DFT results

[PBEsol on HSE06 bands + SOC] GaN (P4_2/mnm): electron mobility averaged over all directions at 300 K = 1559 cm²/Vs, electron mobility (⊥ c, 300 K) = 1510 cm²/Vs, μe along c at 300 K = 1656 cm²/Vs, μh (300 K, directional average) = 66.14 cm²/Vs, basal-plane hole mobility at 300 K = 75.46 cm²/Vs; vs experiment: GaN (2H, P63mc): electron mobility = 900 cm²/(V s) (1e+16 carriers per cm³, 300 K, n-type, donor doping 1e16 cm-3); GaN (P63mc): electron mobility = 1000 cm²/(V s) (bulk); GaN (hexagonal, P63mc): hole mobility = 10 cm²/(V s) (300 K); GaN (wurtzite, P63mc): electron mobility = 1000 cm²/(V s), hole mobility = 30 cm²/(V s)
[PBEsol on HSE06 bands + SOC] Ge2Si (I-4m2), +1.5% shear strain between [001] and [110] (remark: doubtful): electron mobility averaged over all directions at 300 K = 889.6 cm²/Vs
[PBEsol on HSE06 bands + SOC] BaP3 (C2/m): electron mobility averaged over all directions at 300 K = 70.63 cm²/Vs, mean electron mobility in the plane of strain at 300 K = 86.64 cm²/Vs, electron mobility perpendicular to the strained plane at 300 K = 38.62 cm²/Vs, μh (300 K, directional average) = 18.88 cm²/Vs, μp (∥ strained plane, avg., 300 K) = 24.87 cm²/Vs, hole mobility μ⊥ at 300 K (perpendicular to the strain plane) = 6.898 cm²/Vs
[PBEsol on HSE06 bands + SOC] MgSnN2 (I-42d), uniaxial strain ε = -1% along [100]: electron mobility averaged over all directions at 300 K = 1007 cm²/Vs, longitudinal electron mobility (parallel to stress, 300 K) = 1011 cm²/Vs, electron mobility μe at 300 K averaged over directions normal to the stress axis = 1005 cm²/Vs
[PBEsol on HSE06 bands + SOC] Ga2S3 (Imm2): electron mobility averaged over all directions at 300 K = 226.6 cm²/Vs, mean electron mobility in the plane of strain at 300 K = 221.6 cm²/Vs, electron mobility perpendicular to the strained plane at 300 K = 236.6 cm²/Vs, μh (300 K, directional average) = 12.99 cm²/Vs, μp (∥ strained plane, avg., 300 K) = 15.93 cm²/Vs, hole mobility μ⊥ at 300 K (perpendicular to the strain plane) = 7.115 cm²/Vs; vs experiment: Ga2S3 (β, P63mc): electron mobility = 30 cm²/(V s) (300 K, n-type)
[PBEsol on HSE06 bands + SOC] 4H-SiC, (0001) plane strained biaxially by -3.6%: electron mobility averaged over all directions at 300 K = 1378 cm²/Vs, electron mobility perpendicular to the strained plane at 300 K = 1653 cm²/Vs, μh (300 K, directional average) = 133.6 cm²/Vs, μp (∥ strained plane, avg., 300 K) = 148.8 cm²/Vs, hole mobility μ⊥ at 300 K (perpendicular to the strain plane) = 103.2 cm²/Vs; vs experiment: SiC (4H, P63mc): electron mobility = 1000 cm²/(V s) (298 K, undoped); unstrained SiC (4H, P63mc): hole mobility = 115 cm²/(V s) (298 K)
[PBEsol on HSE06 bands + SOC] w-BN (P6_3mc): electron mobility averaged over all directions at 300 K = 2508 cm²/Vs, electron mobility (⊥ c, 300 K) = 2374 cm²/Vs, μe along c at 300 K = 2776 cm²/Vs, longitudinal electron mobility (parallel to stress, 300 K) = 2374 cm²/Vs, electron mobility μe at 300 K averaged over directions normal to the stress axis = 2575 cm²/Vs, μh (300 K, directional average) = 491.0 cm²/Vs; vs experiment: BN (cubic, F-43m): electron mobility = 200 cm²/(V s) (300 K), hole mobility = 500 cm²/(V s) (300 K); BN (zincblende, F-43m): electron mobility = 200 cm²/(V s) (n-type, highest achieved, donor density 6e16 cm-3)
[PBEsol on HSE06 bands + SOC] MgZn3S4 (P-43m), -1.5% biaxial strain in the (001) plane: electron mobility averaged over all directions at 300 K = 374.3 cm²/Vs, mean electron mobility in the plane of strain at 300 K = 372.4 cm²/Vs, electron mobility perpendicular to the strained plane at 300 K = 378.2 cm²/Vs, μh (300 K, directional average) = 37.79 cm²/Vs, μp (∥ strained plane, avg., 300 K) = 39.49 cm²/Vs, hole mobility μ⊥ at 300 K (perpendicular to the strain plane) = 34.40 cm²/Vs
[PBEsol on HSE06 bands + SOC] Ga2AlNP2 (Imm2), (001) plane strained biaxially by -3%: electron mobility averaged over all directions at 300 K = 1437 cm²/Vs, mean electron mobility in the plane of strain at 300 K = 1264 cm²/Vs, electron mobility perpendicular to the strained plane at 300 K = 1782 cm²/Vs, μh (300 K, directional average) = 153.5 cm²/Vs, hole mobility μ⊥ at 300 K (perpendicular to the strain plane) = 64.57 cm²/Vs
[PBEsol on HSE06 bands + SOC] Ti2Pt2GeSi (P-4m2): electron mobility averaged over all directions at 300 K = 94.14 cm²/Vs, electron mobility (⊥ c, 300 K) = 90.28 cm²/Vs, μe along c at 300 K = 101.9 cm²/Vs, mean electron mobility in the plane of strain at 300 K = 90.28 cm²/Vs, electron mobility perpendicular to the strained plane at 300 K = 101.9 cm²/Vs, μh (300 K, directional average) = 73.33 cm²/Vs
[PBEsol on HSE06 bands + SOC] KIrSe2 (P-3m1): electron mobility averaged over all directions at 300 K = 178.3 cm²/Vs, electron mobility (⊥ c, 300 K) = 221.8 cm²/Vs, μe along c at 300 K = 91.31 cm²/Vs, μh (300 K, directional average) = 20.27 cm²/Vs, basal-plane hole mobility at 300 K = 25.80 cm²/Vs, μh (∥ c, 300 K) = 9.226 cm²/Vs
[PBEsol on HSE06 bands + SOC] YScInN3 (P3m1), -3% biaxial strain in the (0001) plane: electron mobility averaged over all directions at 300 K = 243.2 cm²/Vs, mean electron mobility in the plane of strain at 300 K = 259.0 cm²/Vs, electron mobility perpendicular to the strained plane at 300 K = 211.4 cm²/Vs, μh (300 K, directional average) = 200.9 cm²/Vs, μp (∥ strained plane, avg., 300 K) = 253.4 cm²/Vs, hole mobility μ⊥ at 300 K (perpendicular to the strain plane) = 95.92 cm²/Vs